Sr$_2$BN$_2$Cl (space group Pnma, no. 62), at 600 K | r²SCAN | cutoff frequency for 50% of the phonon heat transport in 100 nm grains: 57 cm-1 | cutoff frequency for 90% of the phonon heat transport in 100 nm grains: 141 cm-1
ThAgPO (space group P4/nmm), at 600 K | r²SCAN (remark: These force constants put the top of the spectrum at 499 cm⁻¹, where frozen waves give 563, so the fit is doubtful) | cutoff frequency for 50% of the phonon heat transport in 100 nm grains: 87 cm-1 | cutoff frequency for 90% of the phonon heat transport in 100 nm grains: 350 cm-1
KLiS (space group P4/nmm, no. 129), at 600 K | r²SCAN | cutoff frequency for 50% of the phonon heat transport in 100 nm grains: 75 cm-1 | cutoff frequency for 90% of the phonon heat transport in 100 nm grains: 184 cm-1
HfV2F8 (space group C2/m), at 300 K | r²SCAN+U | cutoff frequency for 50% of the phonon heat transport in 100 nm grains: 61 cm-1 | cutoff frequency for 90% of the phonon heat transport in 100 nm grains: 209 cm-1
CaLaCrTiO$_6$ (space group Pc, no. 7), at 300 K | r²SCAN+U | cutoff frequency for 50% of the phonon heat transport in 100 nm grains: 77 cm-1 | cutoff frequency for 90% of the phonon heat transport in 100 nm grains: 353 cm-1
AgAsSeO$_6$ (space group P312, no. 149), at 600 K | r²SCAN | cutoff frequency for 50% of the phonon heat transport in 100 nm grains: 195 cm-1 | cutoff frequency for 90% of the phonon heat transport in 100 nm grains: 435 cm-1
LaAsO$_3$ (space group P2$_1$/m, no. 11), at 300 K | r²SCAN | cutoff frequency for 50% of the phonon heat transport in 100 nm grains: 92 cm-1 | cutoff frequency for 90% of the phonon heat transport in 100 nm grains: 456 cm-1
Cu$_2$HgGeSe$_2$S$_2$ (space group C2, no. 5), at 300 K | r²SCAN | cutoff frequency for 50% of the phonon heat transport in 100 nm grains: 32 cm-1 | cutoff frequency for 90% of the phonon heat transport in 100 nm grains: 90 cm-1
AuInO$_2$ (space group R$\bar{3}$m, no. 166), at 300 K | r²SCAN | cutoff frequency for 50% of the phonon heat transport in 100 nm grains: 95 cm-1 | cutoff frequency for 90% of the phonon heat transport in 100 nm grains: 201 cm-1
La$_3$PdO$_6$ (space group R$\bar{3}$, no. 148), at 600 K | r²SCAN | cutoff frequency for 50% of the phonon heat transport in 100 nm grains: 54 cm-1 | cutoff frequency for 90% of the phonon heat transport in 100 nm grains: 162 cm-1
Ba$_2$YS$_3$ (space group C2/m, no. 12), at 600 K | r²SCAN+rVV10 | cutoff frequency for 50% of the phonon heat transport in 100 nm grains: 55 cm-1 | cutoff frequency for 90% of the phonon heat transport in 100 nm grains: 91 cm-1
NaCrSeS (space group R3m, no. 160), at 300 K | r²SCAN | cutoff frequency for 50% of the phonon heat transport in 100 nm grains: 97 cm-1 | cutoff frequency for 90% of the phonon heat transport in 100 nm grains: 181 cm-1
AuSbO$_4$ (space group Cc, no. 9), at 600 K | r²SCAN | cutoff frequency for 50% of the phonon heat transport in 100 nm grains: 72 cm-1 | cutoff frequency for 90% of the phonon heat transport in 100 nm grains: 178 cm-1
K$_2$Mg$_2$Si$_2$O$_7$ (space group P$\bar{3}$1m, no. 162), at 300 K | r²SCAN | cutoff frequency for 50% of the phonon heat transport in 100 nm grains: 141 cm-1 | cutoff frequency for 90% of the phonon heat transport in 100 nm grains: 431 cm-1
RhNbO$_4$ (space group P2/c, no. 13), at 600 K | r²SCAN | cutoff frequency for 50% of the phonon heat transport in 100 nm grains: 106 cm-1 | cutoff frequency for 90% of the phonon heat transport in 100 nm grains: 294 cm-1
CoMnO4 (space group Pmc21), at 300 K | r²SCAN+U+rVV10 | cutoff frequency for 50% of the phonon heat transport in 100 nm grains: 183 cm-1 | cutoff frequency for 90% of the phonon heat transport in 100 nm grains: 333 cm-1
Sr2MnSn2O8 (space group C2/m), at 300 K | r²SCAN+U | cutoff frequency for 50% of the phonon heat transport in 100 nm grains: 75 cm-1 | cutoff frequency for 90% of the phonon heat transport in 100 nm grains: 181 cm-1
BaMnAsO$_6$ (space group P312, no. 149), at 600 K | r²SCAN+U | cutoff frequency for 50% of the phonon heat transport in 100 nm grains: 66 cm-1 | cutoff frequency for 90% of the phonon heat transport in 100 nm grains: 192 cm-1
CuPdO$_2$ (space group Pmna, no. 53), at 300 K | r²SCAN | cutoff frequency for 50% of the phonon heat transport in 100 nm grains: 104 cm-1 | cutoff frequency for 90% of the phonon heat transport in 100 nm grains: 216 cm-1
diyttrium triselenide (Y$_2$Se$_3$) (space group Fddd, no. 70), at 600 K | r²SCAN+rVV10 | cutoff frequency for 50% of the phonon heat transport in 100 nm grains: 44 cm-1 | cutoff frequency for 90% of the phonon heat transport in 100 nm grains: 114 cm-1
BaSrHfZrO$_6$ (space group P2$_1$, no. 4), at 300 K | r²SCAN | cutoff frequency for 50% of the phonon heat transport in 100 nm grains: 129 cm-1 | cutoff frequency for 90% of the phonon heat transport in 100 nm grains: 352 cm-1
SrVO$_2$(PO$_4$) (space group P2$_1$/c, no. 14), at 300 K | r²SCAN | cutoff frequency for 50% of the phonon heat transport in 100 nm grains: 63 cm-1 | cutoff frequency for 90% of the phonon heat transport in 100 nm grains: 195 cm-1
Al2SiS (space group I-42d), at 600 K | r²SCAN | cutoff frequency for 50% of the phonon heat transport in 100 nm grains: 100 cm-1 | cutoff frequency for 90% of the phonon heat transport in 100 nm grains: 211 cm-1
SrCaAs$_2$ (space group P$\bar{6}$2m, no. 189), at 300 K | r²SCAN+rVV10 | cutoff frequency for 50% of the phonon heat transport in 100 nm grains: 62 cm-1 | cutoff frequency for 90% of the phonon heat transport in 100 nm grains: 120 cm-1